r²SCAN run on (001)-oriented Ba3TeO4Br2 surface (space group Amm2) finished: specific surface energy = 0.27 J m⁻²